bare W(110) versus amorphous Si$_{3}$N$_{4}$ with surface densities of 4.3 nm⁻² NH$_{2}$ and 4.3 nm⁻² NH, initial uptake of bis(tert-butylimido)bis(dimethylamido)molybdenum after the inhibitor butanal (100 Pa; a layer with a one-molecule gap in each cell wherever it stays), 10 Pa precursor partial pressure; transition-state theory on rev-vdW-DF2//r2SCAN+rVV10 (no better than guessing on published processes) (remark: this method missed its lab check on sticking probabilities; first steps on ideal surfaces, not a film's selectivity; one patch of a glass that a learned potential made; the slab has a lower form; this approach missed its lab check on selectivity; uptake on W(110) is rough); log10 of the uptake rate on W(110) over that on Si3N4 (150 °C): -16.7; log10 of the uptake rate on W(110) over that on Si3N4 (250 °C): -14.1